Calculated properties

We ran r2SCAN on a Zn atom (bonded to 4 O; 3.19 Å from the defect) at interstitial H (charge -1; as a hydroxyl; nearest metals Zn at 2.2 Å, Zn at 2.3 Å, In at 2.5 Å, In at 2.6 Å and In at 2.7 Å) in a-InGaZnO4 cooled at a rate of 270 × 10¹² K/s (remark: such values missed their lab check; a learned potential made the glass; metals trap two of the electrons, and in HSE06 such forms are almost never as stable as charge +1; includes a lasting rearrangement of the glass) and found that its quadrupole coupling C_Q of ⁶⁷Zn is 35.7 MHz and its field-gradient asymmetry η is 0.30.

When the reaction O-H* + SiH3Cl → O-SiH3* + HCl on methylated amorphous SiO2 as a model for SiOCH, with 2.8 Si–CH3 nm⁻² and 1.4 OH nm⁻² (surface cell area 1.45 nm²) is calculated with rev-vdW-DF2//r2SCAN+rVV10 (remark: not checked against measurements; one patch of a glass that a learned potential made; the slab may have a lower form), the reaction energy (from the separated reactants to the adsorbed products) is -0.39 eV, the reaction energy (from the separated reactants to the separated products) is -0.16 eV and the desorption energy of the gaseous product is 0.23 eV.